DFT results

Crystal & Symmetry & Case & Method & Remark & Result & expt. \\
\hline
KNaTeBr$_{6}$ & P312, #149 & neutral potassium self-interstitial, pure-element reservoirs, 27-atom supercell & LDA & doubtful: it includes the strain energy of another functional's geometry & formation energy -2.82 eV & - \\
UPdIn & P-62m & - & HSE06 & - & density of states within about 0.2 eV of the Fermi level 0.462 states/eV per atom; spin polarisation near the Fermi level 16.78 %; largest spin moment on one atom 2.069 μB & ordered moment = 1.5 μB (ZrNiAl type, single crystal, for U, square-up +-++- structure below 8.5 K, neutron diffraction) \\